Calculated properties

Task: estimate the r²SCAN+rVV10 result for Fm-3m TiN(100) on Fm-3m CdF2(110).
Answer: shortest nearest-neighbor distance across the interface 1.95 Å and interface dipole (ID) -0.996 eV

Task: estimate the r²SCAN+rVV10 result for Ni$_{2}$Si(001) (Pnma) on a Na$_{2}$Te(111) (Fm$\bar{3}$m) substrate, coincidence cell 3.
Answer: shortest nearest-neighbor distance across the interface 2.64 Å and interface dipole (ID) 2.69 eV

Q: What does r²SCAN+rVV10 give for Fm-3m Pt(100) on Fm-3m BaS(100)?
A: The shortest nearest-neighbor distance across the interface is 2.37 Å and the interface dipole (ID) is 2.73 eV.

Task: estimate the r²SCAN+rVV10 result for CaTiO$_{3}$(100) (Pnma) on a BiAlO$_{3}$(11$\bar{2}$0) (R3c) substrate.
Answer: shortest nearest-neighbor distance across the interface 1.86 Å

Task: estimate the r²SCAN+rVV10 result for BaAg$_{5}$(0001) (P6/mmm) on a SrCl$_{2}$(111) (Fm$\bar{3}$m) substrate.
Answer: shortest nearest-neighbor distance across the interface 2.78 Å and interface dipole (ID) 0.581 eV

Q: What does r²SCAN+rVV10 give for LiPb(11$\bar{2}$0) (R$\bar{3}$m) on a MgO(100) (Fm$\bar{3}$m) substrate?
A: The shortest nearest-neighbor distance across the interface is 2.03 Å and the interface dipole (ID) is 1.36 eV.

Q: What does r²SCAN+rVV10 give for Fm-3m Rh(110) on Pmc21 AlGaN2(100) [wurtzite (11-20)], fit 2?
A: The shortest nearest-neighbor distance across the interface is 2.04 Å and the interface dipole (ID) is -0.359 eV.

Q: What does r²SCAN+rVV10 give for Al(111) (Fm$\bar{3}$m) on a NiTiO$_{3}$(0001) (R$\bar{3}$) substrate?
A: The shortest nearest-neighbor distance across the interface is 1.80 Å and the interface dipole (ID) is 0.863 eV.

Task: estimate the r²SCAN+rVV10 result for Im-3m Fe(111) on P-3m1 CaO2H2(0001).
Answer: shortest nearest-neighbor distance across the interface 1.72 Å and interface dipole (ID) 2.20 eV

Q: What does r²SCAN+rVV10 give for P63/mcm Ta5N6(0001) on P-31m SrSb2O6(11-20), fit 3?
A: The shortest nearest-neighbor distance across the interface is 1.82 Å and the interface dipole (ID) is -2.05 eV.

Q: What does r²SCAN+rVV10 give for TiN(100) (Fm$\bar{3}$m) on a RbBr(100) (Fm$\bar{3}$m) substrate?
A: The shortest nearest-neighbor distance across the interface is 3.28 Å and the interface dipole (ID) is 0.660 eV.

Task: estimate the r²SCAN+rVV10 result for BaSnF6 (10-10) (R-3) with a NbC (100) (Fm-3m) overlayer.
Answer: shortest nearest-neighbor distance across the interface 2.13 Å and interface dipole (ID) -0.550 eV

Task: estimate the r²SCAN+rVV10 result for Cu(100) (Fm$\bar{3}$m) on an Al$_{6}$Ge$_{5}$(11$\bar{2}$0) (R$\bar{3}$c) substrate.
Answer: shortest nearest-neighbor distance across the interface 2.39 Å and interface dipole (ID) 0.0176 eV

Q: What does r²SCAN+rVV10 give for In(101) (I4/mmm) on a BN(0001) (P6$_{3}$/mmc) substrate?
A: The shortest nearest-neighbor distance across the interface is 3.72 Å and the interface dipole (ID) is 0.468 eV.

Q: What does r²SCAN+rVV10 give for Ti(0001) (P6$_{3}$/mmc) on a CaF$_{2}$(111) (Fm$\bar{3}$m) substrate?
A: The shortest nearest-neighbor distance across the interface is 2.11 Å and the interface dipole (ID) is 2.42 eV.

Q: What does r²SCAN+rVV10 give for I4/mcm W2B(211) on Pm-3m BaSnO3(100)?
A: The shortest nearest-neighbor distance across the interface is 2.03 Å and the interface dipole (ID) is 1.14 eV.

Q: What does r²SCAN+rVV10 give for Pt(111) (Fm$\bar{3}$m) on a MgTiO$_{3}$(0001) (R$\bar{3}$) substrate?
A: The shortest nearest-neighbor distance across the interface is 2.55 Å and the interface dipole (ID) is 2.02 eV.

Task: estimate the r²SCAN+rVV10 result for TaN(100) (Fm$\bar{3}$m) on a LaOCl(001) (P4/nmm) substrate.
Answer: shortest nearest-neighbor distance across the interface 2.94 Å and interface dipole (ID) 0.102 eV

Task: estimate the r²SCAN+rVV10 result for Cmcm SrSn(001) on Fm-3m NaF(100), fit 2.
Answer: shortest nearest-neighbor distance across the interface 2.47 Å and interface dipole (ID) 1.40 eV